| compound | space group | system | functional | N(E) within ~0.2 eV of EF [states/eV per atom] |
|---|---|---|---|---|
| Nb (niobium metal) | P63/mmc | (10-10)-oriented surface, film thickness 14.1 Å | vdW-DF3-opt1 | 1.107 |